First-principles data

Compound	Symmetry	Theory	Result
Ba3Ga3NbSi2O14	P321	r2SCANh	optical dielectric constant 3.27; lowest optical phonon frequency ω_opt(Γ) 83 cm⁻¹; wavenumber of the highest vibrational mode at the Brillouin zone center with TO–LO splitting 1041 cm⁻¹
Al2SeS2	I41md	r²SCAN	optical dielectric constant 4.41
BaYCuS3	Cmcm	r2SCANh	optical dielectric constant 5.68; lowest optical phonon frequency ω_opt(Γ) 63 cm⁻¹; wavenumber of the highest vibrational mode at the Brillouin zone center with TO–LO splitting 336 cm⁻¹
barium iodate (Ba(IO3)2)	C2/c	r2SCANh	optical dielectric constant 3.13; lowest optical phonon frequency ω_opt(Γ) 48 cm⁻¹; wavenumber of the highest vibrational mode at the Brillouin zone center with TO–LO splitting 844 cm⁻¹
Mg4Mo2O9	P-3c1	HSE	optical dielectric constant 4.51; lowest optical phonon frequency ω_opt(Γ) 75 cm⁻¹; wavenumber of the highest vibrational mode at the Brillouin zone center with TO–LO splitting 802 cm⁻¹
Sr2Ge3O8	C2/m	r2SCANh	optical dielectric constant 3.29; lowest optical phonon frequency ω_opt(Γ) 67 cm⁻¹; wavenumber of the highest vibrational mode at the Brillouin zone center with TO–LO splitting 753 cm⁻¹
Ca5Ta4O15	P-3c1	r2SCANh	optical dielectric constant 4.06; lowest optical phonon frequency ω_opt(Γ) -119 cm⁻¹; wavenumber of the highest vibrational mode at the Brillouin zone center with TO–LO splitting 945 cm⁻¹
ZnHfN2	P3m1	r2SCANh	optical dielectric constant 6.98; lowest optical phonon frequency ω_opt(Γ) 92 cm⁻¹; wavenumber of the highest vibrational mode at the Brillouin zone center with TO–LO splitting 763 cm⁻¹
2H-YCuO2	P63/mmc	r2SCANh	optical dielectric constant 4.31; lowest optical phonon frequency ω_opt(Γ) 39 cm⁻¹; wavenumber of the highest vibrational mode at the Brillouin zone center with TO–LO splitting 741 cm⁻¹
Mg3CdTe4	P-43m	r²SCAN	optical dielectric constant 5.49
Sr3GeO5	I4/mcm	r2SCAN0	optical dielectric constant 3.17; lowest optical phonon frequency ω_opt(Γ) -43 cm⁻¹; wavenumber of the highest vibrational mode at the Brillouin zone center with TO–LO splitting 862 cm⁻¹
La2ZnNiO6	R-3	r2SCAN+U	optical dielectric constant 8.06; lowest optical phonon frequency ω_opt(Γ) 67 cm⁻¹; wavenumber of the highest vibrational mode at the Brillouin zone center with TO–LO splitting 659 cm⁻¹